DFT results

Formula, Case, Functional, Remark, Binding-energy shift of the Se 3d photoemission peak from its position in the defect-free material [eV], Initial-state contribution to the Se 3d core-level shift relative to the perfect crystal [eV], Final-state relaxation contribution to the Se 3d BE shift from the perfect-lattice value [eV]
ZnSe (zinc monoselenide), "substitutional chlorine on the selenium site (Cl_Se), charge +1, atom: Se with 4 Zn at 2.41 to 2.48 Å, 4.0 Å from the defect", r2SCAN ΔSCF, "such values missed their lab check, which had only other elements", 0.40, 0.39, 0.01